Formula & Case & Method & Shortest Th-Ir distance from the solute [Å] & Bader charge on the Th solute atom [e] & Voronoi cell volume of the Th solute [Å³] \\
\hline
Th at the fcc Ir Σ9 (221)[1$\bar{1}$0] symmetric tilt GB & ground-state solute position, one solute per 0.89 nm² of boundary & r²SCAN & 2.59 & 1.81 & 18.1 \\